Formula & Case & Functional & Remark & 0 K thermochemical threshold energy [eV] \\
\hline
gas-phase dissociative ionization e⁻ + GeMe(OH)2 → GeMe(OH)⁺ + OH + 2 e⁻ & - & B2GP-PLYP-D3(BJ)//ωB97X-D3(BJ) & not checked against measurements & 11.16 \\
gas-phase dissociative ionization e⁻ + NiCpF → NiCp⁺ + F + 2 e⁻ & - & B2GP-PLYP-D3(BJ)//ωB97X-D3(BJ) & not checked against measurements & 12.04 \\
gas-phase dissociative ionization e⁻ + SbPhCl2 → SbPhCl + Cl⁺ + 2 e⁻ & - & r2SCAN-D4//ωB97X-D3(BJ) & not checked against measurements & 16.39 \\
ion-pair production in the gas phase (e + CF3OCF=CF2 → CF3OCFCF⁺ + F⁻ + e) & parent molecule: perfluoro(methyl vinyl ether) & PBE0-D3(BJ)//ωB97X-D3(BJ) & not checked against measurements; a ground state's spin is unsure & 11.51 \\
the gas-phase dissociative ionization e⁻ + SiCl2(AsH3) → SiCl(AsH3)⁺ + Cl + 2 e⁻ & - & B2GP-PLYP-D3(BJ)//ωB97X-D3(BJ) & not checked against measurements & 10.69 \\
gas-phase electron-impact dissociative ionization Ca(allyl) + e⁻ → Ca⁺ + allyl + 2e⁻ & - & PBE0-D3(BJ)//ωB97X-D3(BJ) & not checked against measurements & 7.65 \\
gas-phase dissociative ionization e⁻ + Ni(dmap) → Ni + dmap⁺ (rearranged) + 2 e⁻ & dmap: 1-dimethylamino-2-propoxo & PBE0-D3(BJ)//ωB97X-D3(BJ) & not checked against measurements; the double hybrid and the other functionals disagree & 8.39 \\
the gas-phase dissociative ionization e⁻ + AsH(iPr) → As(iPr)⁺ + H + 2 e⁻ & - & B2GP-PLYP-D3(BJ)//ωB97X-D3(BJ) & not checked against measurements & 10.76 \\
gas-phase dissociative ionization e⁻ + SiCl2(py) → SiCl2⁺ + pyridine + 2 e⁻ & py: pyridine & B2GP-PLYP-D3(BJ)//ωB97X-D3(BJ) & not checked against measurements & 10.58 \\
gas-phase ion-pair formation e⁻ + SiEt(NMe2) → Si(NMe2)⁺ + C2H5⁻ + e⁻ & - & r2SCAN-D4//ωB97X-D3(BJ) & not checked against measurements & 9.60 \\
gas-phase ion-pair formation e⁻ + GaMe2(OiPr) → GaMe2⁺ + OiPr⁻ + e⁻ & - & B2GP-PLYP-D3(BJ)//ωB97X-D3(BJ) & not checked against measurements & 8.33 \\
gas-phase dissociative ionization e⁻ + ZrCpF → ZrF + Cp⁺ + 2 e⁻ & - & B2GP-PLYP-D3(BJ)//ωB97X-D3(BJ) & not checked against measurements; a ground state's spin is unsure; spin-contaminated & 13.01 \\
gas-phase dissociative ionization e⁻ + Ti(iPr)(OMe)3 → Ti(iPr)(OMe)2 + OCH3⁺ (rearranged) + 2 e⁻ & - & PBE0-D3(BJ)//ωB97X-D3(BJ) & not checked against measurements & 11.64 \\
gas-phase dissociative electron attachment e⁻ + Hhfac → CF3C(OH)CHCO⁻ (rearranged) + CF3 & parent molecule: hexafluoroacetylacetone (enol) & B2GP-PLYP-D3(BJ)//ωB97X-D3(BJ) & not checked against measurements & 0.08 \\
reaction GaCl(AsH3)(g) + e⁻ → GaCl⁻(g) + AsH3(g) & - & CCSD(T)//ωB97X-D3(BJ) & not checked against measurements & -0.11 \\
the gas-phase dissociative electron attachment e⁻ + Zr(NH2)2(NMe2) → Zr(NH2)2 + NMe2⁻ & - & CCSD(T)//ωB97X-D3(BJ) & not checked against measurements; a ground state's spin is unsure & 3.60 \\
gas-phase reaction e + SiHClI2 → SiHI2 + Cl⁺ + 2e & - & B2GP-PLYP-D3(BJ)//ωB97X-D3(BJ) & not checked against measurements & 17.27 \\
the gas-phase ion-pair formation e⁻ + InH3(NMe3) → InH3⁻ + NMe3⁺ + e⁻ & - & CCSD(T)//ωB97X-D3(BJ) & not checked against measurements & 8.26 \\
WOCl3(OH2)⁺ + Cl + 2e⁻ channel in electron ionization of gaseous WOCl4(OH2) & - & PBE0-D3(BJ)//ωB97X-D3(BJ) & not checked against measurements & 10.53 \\
reaction NbF2Cl3(g) + e⁻ → NbFCl3⁺(g) + F⁻(g) + e⁻ & - & B2GP-PLYP-D3(BJ)//ωB97X-D3(BJ) & not checked against measurements & 9.20 \\
electron-impact ion-pair formation from gas-phase Mo(O)H2 giving rearranged MoH2⁺ and O⁻ & - & PBE0-D3(BJ)//ωB97X-D3(BJ) & not checked against measurements & 11.91 \\
RuBr2⁺ + O + 2e⁻ channel in electron ionization of gaseous RuOBr2 & - & B2GP-PLYP-D3(BJ)//ωB97X-D3(BJ) & not checked against measurements; a ground state's spin is unsure & 14.04 \\
gas-phase dissociative electron attachment e⁻ + Me2S → CH3SCH2⁻ (rearranged) + H & parent molecule: dimethyl sulfide & CCSD(T)//ωB97X-D3(BJ) & not checked against measurements & 1.68 \\
gas-phase dissociative ionization e⁻ + BMe2(NMe3) → BMe(NMe3)⁺ + CH3 + 2 e⁻ & - & r2SCAN-D4//ωB97X-D3(BJ) & not checked against measurements & 8.75 \\